At the DFT (LDA) level, Va_La (q = 0) in monoclinic lanthanum yttriate [P21/m] (30-atom cell) shows a total spin moment per cell of 2.998 μB and a largest on-site spin moment of 0.331 μB.

According to AM05, a neutral Sb vacancy in a sheet of BiSbS3 (20-atom cell) (remark: doubtful: the moment doesn't fit the electron count, so bands are partly filled on this k-mesh) has a total spin moment per cell of 0.594 μB and a largest on-site spin moment of 0.121 μB.

At the DFT (PBEsol) level, In_P (q = 0) (site 3 of 5) in rhombohedral InGa3AlP5 [R3m] (40-atom cell) (remark: doubtful) shows a total spin moment per cell of 0.222 μB and a largest on-site spin moment of 0.017 μB.

According to DFT (PBE), Va_Ge (q = 0) in cristobalite-type germanium(IV) oxide [P41212] (24-atom cell) has a total spin moment per cell of 4 μB and a largest on-site spin moment of 0.596 μB.

At the DFT (PBE) level, As_i (q = 0) in wurtzite aluminium arsenide [P63mc] (48-atom cell) shows a total spin moment per cell of 1 μB and a largest on-site spin moment of 0.113 μB.

According to vdW-DF, Va_Si (q = 0) (site 1 of 5) in trigonal SnSi5C6 [P3m1] (36-atom cell) (remark: doubtful: the moment doesn't fit the electron count, so bands are partly filled on this k-mesh) has a total spin moment per cell of 1.502 μB and a largest on-site spin moment of 0.473 μB.

At the rev-vdW-DF2 level, Cu_Ni in β-H2NiO2 (1 in 9) (remark: doubtful: the moment doesn't fit the electron count, so bands are partly filled on this k-mesh) shows a total spin moment per cell of 15.93 μB and a largest on-site spin moment of 1.583 μB.

According to DFT (PBE), Va_Ti (q = 0) in orthorhombic titanium orthosilicate [Pnc2] (24-atom cell) has a total spin moment per cell of 4 μB and a largest on-site spin moment of 0.574 μB.

At the PBE+D3(BJ) level, vanadium on the tungsten site (next to 6 S) in trigonal W2S3Se [P3m1] (25% V) (remark: doubtful: the moment doesn't fit the electron count, so bands are partly filled on this k-mesh) shows a total spin moment per cell of 0.766 μB and a largest on-site spin moment of 0.708 μB.

According to DFT (LDA), a neutral O vacancy (site 2 of 6) in monoclinic WO3 [P21/c] (32-atom cell) (remark: doubtful) has a total spin moment per cell of 0.277 μB and a largest on-site spin moment of 0.057 μB.

At the r2SCAN+D3(BJ) level, Sn_Sb in trigonal In3P2Sb [P3m1] (1 in 4) (remark: doubtful: the moment doesn't fit the electron count, so bands are partly filled on this k-mesh) shows a total spin moment per cell of 0.667 μB and a largest on-site spin moment of 0.142 μB.

According to PBE+D3, F_i (q = 0) in rhombohedral KInS2 [R-3m] (28-atom cell) has a total spin moment per cell of 1 μB and a largest on-site spin moment of 0.075 μB.